DFT results

bare Cu(111) vs. a-SiO₂ (4.1 OH/nm²), initial uptake of tetrakis(dimethylamido)hafnium after the inhibitor 2,2,6,6-tetramethyl-3,5-heptanedione (enol) (100 Pa; a layer with a one-molecule gap in each cell wherever it stays), at 10 Pa precursor
functional: transition-state theory on r2SCAN+rVV10 (no better than guessing on published processes)
remark: this method missed its lab check on sticking probabilities; first steps on ideal surfaces, not a film's selectivity; one patch of a glass that a learned potential made; the slab has a lower form; this approach missed its lab check on selectivity; uptake on Cu(111) may be too high; uptake on SiO2 is rough
log10 of the relative uptake rate on Cu(111) versus SiO₂ at 250 °C: -0.5

2H-tungsten disulfide, Ge on the W site
functional: r2SCAN+rVV10
remark: the spin is unsure
no. of unpaired electrons for defect charge -1: 1
no. of unpaired electrons for defect charge -2: 0.0
Ge site-projected magnetic moment inside the PAW augmentation sphere, defect charge -1: 0.01 Bohr magnetons

pair of neutral Ne and Bi atoms in vacuum, lowest-lying state found, measured from the free-atom dissociation limit
functional: scalar-relativistic CCSD(T)
remark: not checked against measurements
interaction potential at an internuclear distance of 0.35 Å: 3490.9 eV
interaction potential at an internuclear distance of 0.4 Å: 2455.3 eV
interaction potential at an internuclear distance of 0.45 Å: 1768.6 eV
interaction potential at an internuclear distance of 0.5 Å: 1294.2 eV
interaction potential at an internuclear distance of 0.6 Å: 724.8 eV
interaction potential at an internuclear distance of 0.7 Å: 431.5 eV

MgSiO₃ with an amorphous structure, reaction Si-O + H2O → Si-OH + H-O of one molecule with one Si-O bond, one bond chosen as representative, 1.62 Å long, coordination 4 O at the attacked Si and 2 Si at the leaving O, angle at that O 122°
functional: transition-state theory on r2SCAN+rVV10
remark: not checked against measurements; a learned potential made the glass; other bonds change too; the search is unsure in glasses with a metal; the highest of 2 saddles; rough, as the saddle's unstable mode wasn't resolved; the attacked bond doesn't fully break; no tunnelling or back reaction
lg r at 400 °C (reaction frequency r per bond in s⁻¹, gas uptake equilibrated at 1 bar): -1.9
lg r at 900 °C (reaction frequency r per bond in s⁻¹, gas uptake equilibrated at 1 bar): 0.9